Simulation summary

orthorhombic PtSi in Pnma, (010) surface, 5.4 Å film by LDA -> work function Φ 5.06 eV [observed: PtSi (Pnma): work function = 4.97 eV]
cubic ZnAl3 in Pm-3m, #221, (111) face, film thickness 9.3 Å by PBE -> calculated electronic band gap 0.00 eV
cubic CoGe, (001) face, film thickness 9.3 Å by SevenNet-0 (machine-learned potential) -> specific surface energy 0.95 J m-2
GaIn2S3, two-dimensional (2D) nanosheet by LDA -> E_vac − E_VBM 6.48 eV
MoSi2-type FeAl2 in I4/mmm by MACE-MPA-0 (machine-learned potential) -> V/N 12.4 Å^3/atom
Fe3CoPdNi in Cm, (010) surface, 5.4 Å film by r²SCAN -> work function Φ 4.63 eV
tetragonal GaInTe5 in I-4, #82, (100) face, film thickness 11.9 Å by RPBE -> EA 4.23 eV
trigonal HfSbCl in P3m1, #156, two-dimensional (2D) nanosheet, 1L by LDA -> density of states N(E) averaged over approximately E_F ± 0.2 eV 0.541 states/eV per atom
spinel Ga2CdO4 in Fd-3m, #227, neutral Ga monovacancy (V_Ga), 28-site supercell by r²SCAN -> total magnetic moment per cell 3 μ_B, maximum atom-resolved spin moment 0.417 μ_B
trigonal Zn4Hg2Se5Te in P3m1, #156 by r²SCAN+D3(BJ) (remark: doubtful: it includes the strain energy of another functional's geometry) -> formation energy -0.56 eV per atom
sphalerite ZnTe, neutral O at an interstitial site (O_i), 32-atom supercell, referenced to the pure elements by PBE -> E_f -0.16 eV
trigonal In8AsP3Sb4 in P3m1, #156 by PBE -> V/N 31.7 Å^3/atom
trigonal MoTaS3Se in P3m1, #156, neutral S-on-Ta antisite defect (S_Ta), 24-atom supercell, referenced to the pure elements by rev-vdW-DF2 -> E_f 4.16 eV
rhombohedral GaInSeTe in R3m, #160, two-dimensional (2D) nanosheet, 2-layer by HSE06@PBE (remark: doubtful) -> E_vac − E_VBM 5.16 eV
rhombohedral TiPbBr6 in R3, #146, two-dimensional (2D) nanosheet, 4-layer by PBE+D3(BJ) -> calculated lowest direct band-gap energy E_dir 1.217 eV
Al2InP3, (010)-cut slab, thickness ≈ 12 Å, indexed as {110} in the underlying cubic cell, N substituted for the outermost P by HSE06@PBE -> calculated electronic band gap 1.07 eV
tetragonal W2B in I4/mcm, #140, biaxially strained by -2% in the (001) plane by PBE -> density of states N(E) averaged over approximately E_F ± 0.4 eV 0.546 states/eV per atom
NiCuAl in Cm, (010) surface, 4.1 Å film by PBE -> average nearest-neighbor distance ⟨d_NN⟩ 2.445 Å, film thickness measured between the outermost atomic centers 2.953 Å, separation of the closest pair of atoms 2.320 Å
rhombohedral In5P3Sb2 in R3m, #160 by r²SCAN -> formation energy -0.26 eV per atom
orthorhombic MoWTaP3 in Amm2, #38, (010) face, film thickness 6.5 Å by PBEsol -> work function Φ 4.55 eV
tetragonal Pb2SeS in P4/mmm, #123 by PBE -> V/N 28.6 Å^3/atom
TiCrH in Amm2, (010) surface, 8.0 Å film by PBE (remark: doubtful) -> film thickness measured between the outermost atomic centers 7.182 Å, separation of the closest pair of atoms 1.738 Å
triclinic AlGa4As4Sb in P1, #1, neutral H at an interstitial site (H_i), 30-atom supercell, referenced to the pure elements by PBE+D3(BJ) (remark: doubtful: it includes the strain energy of another functional's geometry) -> E_f 1.36 eV
NiCu5 in C2/m by r²SCAN -> density of states N(E) averaged over approximately E_F ± 0.2 eV 0.380 states/eV per atom
hexagonal Al5Mo in P6322, #182, (10-10) face, film thickness 4.3 Å by PET-OMat-S (machine-learned potential) -> specific surface energy 1.83 J m-2
orthorhombic MoWTe4 in Pmn21, #31 by r²SCAN+D3(BJ)+SOC -> calculated electronic band gap 0.00 eV
orthorhombic GaIn2AsSb2 in Imm2, #44 by PBE -> calculated electronic band gap 0.00 eV
monoclinic Nb4Li3NaO12 in C2, #5 by r²SCAN -> density 4.163 g/cm^3, average nearest-neighbor distance ⟨d_NN⟩ 1.936 Å, cell length a 5.303 Å, lattice constant b 9.138 Å, c 10.09 Å, lattice angle β of the conventional cell 97.58 deg
Cd3BeS3Se in R3m by HSE06 -> calculated widest gap in the density of states around E_F 2.517 eV, calculated energy of the lowest unoccupied state relative to the highest occupied state 2.517 eV
Ga2NAs in R3m by PBE -> formation energy -0.07 eV per atom
monoclinic PdTa2S6 in C2/m, #12, neutral S monovacancy (V_S) (site 2 of 3), 27-site supercell by LDA -> density of states N(E) averaged over approximately E_F ± 0.4 eV 0.269 states/eV per atom
cubic Ag in Fm-3m, #225, (111) face, film thickness 16.4 Å by r²SCAN+SOC -> specific surface energy 0.92 J m-2 [observed: Ag (Fm-3m): mean surface energy = 1.14 J/m² (crystal-vapour)]